DFT results

With AM05, we obtain for PtNi8CuSn2 (space group P3m1) a density of states within about 0.4 eV of the Fermi energy of 1.202 states/eV per atom. With r2SCAN, we obtain for Ca<sub>3</sub>RuFe<sub>2</sub>O<sub>9</sub> (space group P4/mmm) (remark: doubtful) an atomic volume of 11.1 A^3/atom. Calculations on ordered Zn<sub>0.375</sub>Cd<sub>0.625</sub>S (space group Pm) with Stillinger-Weber (force field) yield an atomic volume of 22.8 A^3/atom. With PBEsol, we obtain for YRu<sub>2</sub>Cd<sub>3</sub> (space group P6/mmm) (at 20 GPa) a density of states within about 0.2 eV of the Fermi energy of 0.823 states/eV per atom.